## m-HfO2 (001) slab in vacuum (P21/c, 6 cation layers), 2×1 supercell, non-passivated, 2 Dy_Hf and 1 V_O in each 53 Å² cell, dopants placed in the outermost cation layer
r²SCAN on r²SCAN+rVV10 geometries results
remark: not checked against measurements
solution energy per Dy, taking up bixbyite Dy2O3 and giving off monoclinic HfO2: -0.192 eV per Dy
E_vac offset change vs. undoped film (dopant-side face − far face): -0.65 eV

## baddeleyite (ZrO2), Nb-on-Zr substitution next to a N-on-O substitution, most stable geometry for each charge state
DD-r²SCAN results
remark: not checked against measurements
lowest principal value of the force dipole tensor at defect charge q = 0 (positive when it dilates the crystal): -6.3 eV
second-largest principal component of the elastic dipole tensor for charge state 0 (positive if the defect expands the lattice): -3.5 eV
maximum eigenvalue of the elastic dipole tensor Pij for q = 0 (positive = expansive): -1.9 eV

## β-Si3N4(0001) with 6.0 NH2 and 6.0 NH per nm², reaction N-H* + SnMe(NMe2)3 → N-SnMe(NMe2)2* + HNMe2 (first ligand exchange), 1.50 nm² cell
rev-vdW-DF2//r²SCAN+rVV10 results
remark: r2SCAN+rVV10 missed its lab check on barriers
energy barrier relative to the adsorbed reactants: 0.79 eV
transition-state energy relative to the separated reactants: 0.12 eV
back-reaction barrier from the surface-bound products: 1.05 eV
overall activation energy (maximum energy increase from any state to any later state, including desorption): 0.79 eV

## 3C-SiC, Zn-on-Si substitution, N↑ − N↓ equivalent to 3 μB at q = +1 and 2 μB at q = 0
r2SCAN meta-GGA results
remark: this method missed its lab check
ε(+/0) − Ev: 0.11 eV
Ec − ε(+/0): 1.61 eV